Q: What does RPBE give for interstitial O at the Σ7 (321)[-111] symmetric tilt grain boundary in CsCl-type RuAl (1.0 solute atoms per nm²) (remark: not checked against measurements)?
A: The segregation energy at the most favorable site relative to the corresponding bulk RuAl site, negative if segregating is -1.04 eV.